Calculated properties

According to r²SCAN, Hf3C2N (P-3m1) (+1.8% shear strain between [0001] and [1-100]) has a lowest optical phonon at the zone centre (negative if imaginary) of 99.58 cm⁻¹. According to HSE, AlInSbBi (Pmm2) has a lowest optical phonon at the zone centre (negative if imaginary) of 43.66 cm⁻¹. According to HSE, PtNiAgAl$_3$ (P4mm) (on the lattice of PtNiCuAl3) has a lowest optical phonon at the zone centre (negative if imaginary) of 85.73 cm⁻¹. At the r²SCAN level, NbIrCo (P6$_3$/mmc) (at 12 GPa) shows a lowest optical phonon at the zone centre (negative if imaginary) of 122.1 cm⁻¹.